Simulation summary

| Crystal | Symmetry | Functional | Remark | Energy of mixing from Li2CaMgBr6 and Na2CaMgBr6 in the R3 structure [meV/atom] |
|---|---|---|---|---|
| NaLiCaMgBr6 | R3, No. 146 | sX-LDA | doubtful: it includes the strain energy of another functional's geometry | 8.429 |